At the DFT (PBEsol) level, B7P2Bi3Sb2 in R3m shows a G_VRH of 78.03 GPa, a Young's modulus E in the Hill approximation of 187.2 GPa, an elastic constant C11 of 208.6 GPa, an elastic constant C12 of 56.75 GPa, an elastic constant C13 of 37.62 GPa and an elastic constant C33 of 253.4 GPa.
According to PET-OMAD-S (machine-learned potential), Ti5Ir in Cmmm has a G_VRH of 47.78 GPa, a Young's modulus E in the Hill approximation of 127.3 GPa, a Poisson's ratio (Voigt–Reuss–Hill average) of 0.332, a longitudinal sound velocity v_l (polycrystalline) of 4.997 km/s, a transverse wave speed c_T in a polycrystalline solid of 2.506 km/s and an elastic-constant Debye temperature T_D of 334.2 K.
According to PET-OMat-S+D3(BJ) (machine-learned potential), TiRb2Cl4Br2 in I4/mmm has a G_VRH of 7.28 GPa, a Young's modulus E in the Hill approximation of 18.76 GPa, a Poisson's ratio (Voigt–Reuss–Hill average) of 0.289, a longitudinal sound velocity v_l (polycrystalline) of 2.718 km/s, a transverse wave speed c_T in a polycrystalline solid of 1.481 km/s and an elastic-constant Debye temperature T_D of 160.2 K.
At the PET-MAD-S 1.6 (machine-learned potential) level, Zr2BC in Amm2 shows a G_VRH of 128.5 GPa, a Young's modulus E in the Hill approximation of 311.5 GPa, a Poisson's ratio (Voigt–Reuss–Hill average) of 0.212, a longitudinal sound velocity v_l (polycrystalline) of 7.218 km/s, a transverse wave speed c_T in a polycrystalline solid of 4.363 km/s and an elastic-constant Debye temperature T_D of 616.7 K.
According to PET-OMat-S (machine-learned potential), Rh2ZrSr in P4/mmm has a G_VRH of 37.32 GPa, a Young's modulus E in the Hill approximation of 98.80 GPa, an elastic constant C11 of 165.8 GPa, an elastic constant C12 of 65.05 GPa, an elastic constant C13 of 55.69 GPa and an elastic constant C33 of 157.5 GPa.
According to hybrid DFT (HSE06), ZrAg2F6 in P-31m (remark: doubtful: the cell is unstable against strain in DFT) has a G_VRH of 8.01 GPa, a Young's modulus E in the Hill approximation of 22.79 GPa, an elastic constant C11 of 56.92 GPa, an elastic constant C12 of 41.30 GPa, an elastic constant C13 of 45.39 GPa and an elastic constant C33 of 63.23 GPa.
According to DFT (PBEsol), AsInO3 in Pna2_1 has a G_VRH of 49.04 GPa, a Young's modulus E in the Hill approximation of 126.1 GPa, a Poisson's ratio (Voigt–Reuss–Hill average) of 0.286, a longitudinal sound velocity v_l (polycrystalline) of 5.140 km/s and a transverse wave speed c_T in a polycrystalline solid of 2.814 km/s.
According to DFT (PBEsol), BaScGeF in P4/nmm has a G_VRH of 23.05 GPa, a Young's modulus E in the Hill approximation of 58.76 GPa, an elastic constant C11 of 90.59 GPa, an elastic constant C12 of 23.37 GPa and an elastic constant C13 of 32.22 GPa.
At the DFT (PBEsol) level, AgLuSrSe3 in Cmcm shows a G_VRH of 21.42 GPa, a Young's modulus E in the Hill approximation of 56.53 GPa, a Poisson's ratio (Voigt–Reuss–Hill average) of 0.320, a longitudinal sound velocity v_l (polycrystalline) of 3.398 km/s and a transverse wave speed c_T in a polycrystalline solid of 1.750 km/s.
In the lab, Ru (P63/mmc) shows a shear modulus of 172 GPa and a Young's modulus of 431.49 GPa (polycrystal, 298 K). At the PET-OMAD-S (machine-learned potential) level, Ru in Fm-3m shows a G_VRH of 204.7 GPa, a Young's modulus E in the Hill approximation of 508.0 GPa, an elastic constant C11 of 545.4 GPa, an elastic constant C12 of 217.6 GPa, an elastic constant C44 of 237.5 GPa and a max. Γ phonon freq. (computed cell) of 156.2 cm-1.
According to PET-OMat-S (machine-learned potential), AlFeCo2 in P4/mmm has a G_VRH of 99.04 GPa, a Young's modulus E in the Hill approximation of 251.6 GPa, an elastic constant C11 of 336.5 GPa, an elastic constant C12 of 72.23 GPa, an elastic constant C13 of 139.3 GPa and an elastic constant C33 of 266.2 GPa.
According to SevenNet-l3i5 (machine-learned potential), Li6OTe2 in Fm-3m has a G_VRH of 12.93 GPa, a Young's modulus E in the Hill approximation of 33.14 GPa, an elastic constant C11 of 52.10 GPa, an elastic constant C12 of 11.86 GPa, an elastic constant C44 of 9.54 GPa and a Poisson's ratio (Voigt–Reuss–Hill average) of 0.281.
According to hybrid DFT (HSE06), ScLaCa2 in P4mm has a G_VRH of 15.14 GPa, a Young's modulus E in the Hill approximation of 37.50 GPa, an elastic constant C11 of 45.02 GPa, an elastic constant C12 of 9.62 GPa, an elastic constant C13 of 19.42 GPa and an elastic constant C33 of 29.36 GPa.
According to PET-MAD-S 1.6 (machine-learned potential), Cs2AuH in R-3m has a G_VRH of 6.72 GPa, a Young's modulus E in the Hill approximation of 16.25 GPa, an elastic constant C11 of 16.84 GPa, an elastic constant C12 of 4.38 GPa, an elastic constant C13 of 6.13 GPa and an elastic constant C33 of 17.16 GPa.
At the MACE-MPA-0 (machine-learned potential) level, Mo7Ta in P4/mmm shows a G_VRH of 109.2 GPa, a Young's modulus E in the Hill approximation of 292.9 GPa, an elastic constant C11 of 440.2 GPa, an elastic constant C12 of 281.4 GPa, an elastic constant C13 of 201.2 GPa and an elastic constant C33 of 533.0 GPa.
According to SOGGA11, RhNa2O2F in P-3m1 has a G_VRH of 53.39 GPa, a Young's modulus E in the Hill approximation of 132.8 GPa, an elastic constant C11 of 189.0 GPa, an elastic constant C12 of 50.93 GPa and an elastic constant C13 of 42.42 GPa.